WC predicts that Si2As2O (Cmc21) has a calculated minimum direct band gap of 1.214 eV. MS2 predicts that hafnium tantalum carbide (HfTaC$_{2}$) (P-6m2) (remark: doubtful: it includes the strain energy of another functional's geometry) has an E$_{form}$ of -0.52 eV per atom.